Calculated properties

CH2NC adsorbed on Ni/Si-terminated NiSi(010) (axes b < a < c) / rev-vdW-DF2 / net QTAIM charge on the adsorbate -1.95 e / work-function difference between the surface with and without the adsorbate, one adsorbate per 1.16 nm² -0.17 eV / harmonic ν_max of the adsorbate 2998 cm-1
freestanding HfO2 membrane with (011) faces and 8 cation layers, derived from the polar oIII polymorph (Pca2_1), polar along c, added OH⁻/H⁺ ion pairs at 2 per 37 Å² cell, anion on the positive face and cation on the negative / r2SCAN+rVV10 (remark: not checked against measurements; includes the effect of the field from its faces' net charge; it may have no barrier to the lower form; only metastable) / surface excess energy per unit area relative to the parent crystal and gaseous H2O at 0 K, averaged over both sides 1.290 J/m2 / total energy referenced to the bulk monoclinic (P21/c) crystal and isolated H2O molecules at T = 0 K 418.6 meV per cation / E − E_min (E_min: lowest energy found for this film) 30 meV per cation
aqueous hydrolysis of the silicon–nitrogen bond by H2O in silicon nitride modeled as the Si(NH2)(OH)2-NHSiH3 cluster, microsolvated by 3 additional waters, in pure water, associative channel / B3LYP-D4/C-PCM (remark: this method missed its lab check; ωB97M-V's Si-N barriers are far below those from measured etch rates) / Gibbs free energy at 25 °C of the upper point relative to the lower point (points taken from the ωB97M-V barrier) 54.5 kJ/mol
the reaction Ir(cyclo[CCHCHCHCH])(CO)2* → Ir(CO)2* + cyclo[CCHCHCHCH]* on Ir(111) / r2SCAN+rVV10//rev-vdW-DF2 (remark: the same calculation in rev-vdW-DF2 missed its lab check) / energy barrier for the surface reaction from the adsorbed initial state 0.91 eV
carborundum (SiC) in P6_3mc, Zr substituting for Si at the (0001) single Shockley-type stacking fault, (4,2) in Zhdanov notation,, polytype 6H, Zhdanov numbers along the outward normal of the Si face, net charge 0 / HSE06 on r2SCAN geometries (remark: not checked against measurements) / E_seg at the site nearest the fault plane, negative for binding 0.207 eV / E_seg at the most stable site near the fault, negative for binding -0.012 eV
reaction Ru(C6H6)(chd)* → Ru(chd)* + C6H6* on Ru(0001) precovered with 7.5 H per nm², 1.59 nm² cell, chd: 1,3-cyclohexadiene / harmonic transition-state theory on RPBE//rev-vdW-DF2 (remark: the path may rise further; only an estimate, as no saddle converged; may be too fast, as any rise to the separated fragments isn't counted; the reactant is unbound in this method, so this means little) / decadic logarithm of the forward rate coefficient in s⁻¹ at 200 °C 1.0 / decadic logarithm of the forward rate coefficient in s⁻¹ at 300 °C 3.0 / decadic logarithm of the forward rate coefficient in s⁻¹ at 400 °C 4.4
amorphous SiO2 with 4.1×10¹⁴ OH/cm², reaction O-H* + Ru(EtCp)2 → O-Ru(EtCp)* + EtCpH (Ru(EtCp)2 = bis(ethylcyclopentadienyl)ruthenium) at a full inhibitor layer of butanoic acid (bound by nPrCOOH + OH* → C4H7O2* + H2O; 3.4 per nm²), less one molecule per cell,, at a gas pressure of 10 Pa, in a 1.45 nm² simulation cell / transition-state theory on r2SCAN+rVV10 (remark: not checked against measurements; an unconfirmed saddle; one patch of a glass that a learned potential made; the separated products may be too high; the slab has a lower form; with estimated vibrations) / common logarithm of the net per-site reaction rate in s⁻¹ at 150 °C, competition from other reactions ignored -18.6 / common logarithm of the net per-site reaction rate in s⁻¹ at 250 °C, competition from other reactions ignored -15.5 / common logarithm of the net per-site reaction rate in s⁻¹ at 350 °C, competition from other reactions ignored -13.5
amorphous InGaZnO4 (cooled at 270 K/ps), O atom (neighbours Ga at 1.94 Å (which has 4 O), Zn at 2.03 Å (5 O), Ga at 2.04 Å (5 O), Zn at 2.07 Å (4 O); 2.33 Å from the defect) at interstitial H (charge 0; as H on metal; nearest metals Zn at 1.7 Å, In at 2.1 Å, Ga at 2.7 Å, Zn at 2.8 Å and Ga at 3.0 Å) / r2SCAN (remark: a learned potential made the glass; the structure isn't a minimum in HSE06; this form is never the stable one in HSE06) / ¹⁷O a_iso -29.4 MHz / oxygen-17 principal hyperfine parameter A of smallest magnitude -7.6 MHz / intermediate-magnitude ¹⁷O A-tensor principal component -7.7 MHz / largest-magnitude principal component of the oxygen-17 hyperfine interaction -72.8 MHz
bare Mo(110), MoOF4 adsorbed on a full inhibitor layer of aniline (bound by aniline → C6H6N* + ½ H2; 2.6 per nm²), less one molecule per cell,, 1.54 nm² cell / r2SCAN+rVV10 (remark: not checked against measurements) / non-dissociative adsorption energy (negative if bound) -4.89 eV
hydroxylated α-Al2O3(0001), with 15.3 bridging OH per nm², band of the O-H stretch of weakly hydrogen-bonded OH bonded to two Al (3 modes per cell) at the reacting site after the step O-H* + MoCl5 → O-MoCl4* + HCl, 1.4 nm² cell / r2SCAN+rVV10 (remark: such values missed their lab check in r2SCAN+rVV10; the product may have lower forms) / lowest harmonic frequency in the band 3708 cm-1 / harmonic frequency ω of the band's highest-frequency mode 3733 cm-1
CoMo2B2 in Immm / RPBE (remark: not checked against measurements) / Sharvin conductance per unit area through the (001) plane 0.558 ×10¹⁵ S/m² / Sharvin conductance per unit area through the (100) plane 0.688 ×10¹⁵ S/m² / Sharvin conductance per unit area through the (010) plane 0.766 ×10¹⁵ S/m² / Sharvin conductance per unit area through the (110) plane 0.709 ×10¹⁵ S/m² / Sharvin conductance per unit area through the (101) plane 0.671 ×10¹⁵ S/m² / Sharvin conductance per unit area through the (011) plane 0.716 ×10¹⁵ S/m²
90° ferroelectric domain wall lying in the (011) plane of Pca2_1 ZrO2 in the head-to-tail configuration, a twin that exchanges b and c, by the operation (-a,c,b) / r2SCAN (remark: not checked against measurements) / domain wall energy 524.2 mJ/m² / areal energy barrier for the whole domain wall to move by one step, oxygen not leaving its cation tetrahedron 95.5 mJ/m² / change of P across the DW, with O remaining inside its cation tetrahedron 73.1 μC cm⁻²